Compound  Symmetry  Theory  Result
SrCaNBr  R-3m  DFT (PBEsol)  cell volume per atom 21.7 Å3/atom
InSeS  P2$_1$/c  r2SCAN meta-GGA  formation enthalpy -0.54 eV per atom